La2NiScO6 (P21/c), (111) facet, outermost layer 4 O, subsurface O by r2SCAN+U -> surface energy 1.1 J/m2
Y2CrS4 (Pca21), (010) facet, outermost layer S (out of YCrS3), subsurface YCrS2 (out of YCrS3) and Y by DFT-r2SCAN -> surface energy 0.7 J/m2
Cr3Si-type Mo3Pt, (111) facet, outermost layer half a plane of Pt, subsurface 3 Mo by DFT-r2SCAN -> surface energy 2.9 J/m2
BaGe2O5 (barium digermanate) (Cmce), (133) facet, outermost layer 2 O (out of Ba2O10), subsurface Ba2O8 (out of Ba2O10) and 4 Ge by DFT-r2SCAN -> surface energy 0.9 J/m2